First-principles data

VBO3 [P21/m]; r2SCAN+U shifted to the HSE06 gap; absorption threshold for vertical transitions at α = 1 μm⁻¹: 3.09 eV; theoretical absorption threshold measured from the band-gap energy: 0.08 eV; absorption threshold for vertical transitions at α = 10 μm⁻¹: 3.17 eV; linear absorption coefficient (direct transitions, 589 nm): 0.00 per μm; theoretical maximum power conversion efficiency of a 0.5 μm thick solar cell from direct absorption: 3.6 %
tetragonal B2 Pb2 S5 [P4$_1$2$_1$2]; r²SCAN; linear pressure coefficient of E$_g$: -11.3 meV/GPa; theoretical derivative of the band gap with respect to ln V: 0.47 eV; theoretical logarithmic volume derivative of the minimum direct bandgap: -0.29 eV; incompressibility K: 41.4 GPa
monoclinic C$_4$H$_8$CaO$_{10}$P$_2$ [P2/c]; r2SCAN+rVV10; 2p-projected electron count per O site in the occupied bands: 4.9; oxygen 2p band centre (filled states only, valence band top at zero): -2.86 eV
pyrochlore Eu$_2$Tc$_2$O$_7$; r²SCAN; ε$_2$^inter(0.5 eV): 9.4; ε$_2$^inter(0.75 eV): 4.7; ε$_2$^inter(1 eV): 2.4; ε$_2$^inter(1.25 eV): 1.1; ε$_2$^inter(1.5 eV): 2.3; ε$_2$^inter(2 eV): 1.7